Se6 Sn1 Ti2 (No. 164) / r²SCAN+D3(BJ) (remark: without LO-TO splitting) / top zone-centre optical mode: 295 1/cm
MgRhZn (P-62m) / PET-MAD-S 1.6 (machine-learned potential) (remark: without LO-TO splitting) / top zone-centre optical mode: 268 1/cm
GdNi4Sn (Cmmm) / DFT-r2SCAN (remark: without LO-TO splitting) / top zone-centre optical mode: 304 1/cm
B2 CoGa (No. 221), pressurized to 9 GPa / DFT (LDA) (remark: without LO-TO splitting) / top zone-centre optical mode: 271 1/cm
Co2 Ru1 W1 (No. 123) / DFT-PBEsol (remark: without LO-TO splitting) / top zone-centre optical mode: 254 1/cm
B1 Ga4 N6 Y1 (No. 156) / SevenNet-l3i5 (machine-learned potential) (remark: without LO-TO splitting) / top zone-centre optical mode: 1087 1/cm
In1 N1 Ti2 (No. 160) / DFT-PBEsol (remark: without LO-TO splitting) / top zone-centre optical mode: 593 1/cm
MgY3C (Pm-3m) / DFT (LDA) (remark: without LO-TO splitting) / top zone-centre optical mode: 261 1/cm
Hf2 Rh1 Ti1 (No. 123) / DFT-r2SCAN (remark: without LO-TO splitting) / top zone-centre optical mode: 236 1/cm
Pt1 S4 Sn1 (No. 164) / rev-vdW-DF2 (remark: without LO-TO splitting) / top zone-centre optical mode: 344 1/cm
Co1 Sn4 (No. 68), using the AuSn4 cell parameters / DFT-r2SCAN (remark: doubtful; without LO-TO splitting) / top zone-centre optical mode: 167 1/cm
Al2 S1 Se1 (No. 160) / DFT-PBEsol (remark: without LO-TO splitting) / top zone-centre optical mode: 395 1/cm
La1 Pd2 Sb1 (No. 166) / DFT-HSE06 (remark: without LO-TO splitting) / top zone-centre optical mode: 165 1/cm
Li1 Na3 Se2 (No. 115) / SevenNet-l3i5+D3(BJ) (machine-learned potential) (remark: without LO-TO splitting) / top zone-centre optical mode: 273 1/cm
Ga1 O1 Sr3 (No. 221) / MACE-MPA-0 (machine-learned potential) (remark: without LO-TO splitting) / top zone-centre optical mode: 199 1/cm
Rb3AuI2 (Immm) / DFT-r2SCAN (remark: without LO-TO splitting) / top zone-centre optical mode: 87 1/cm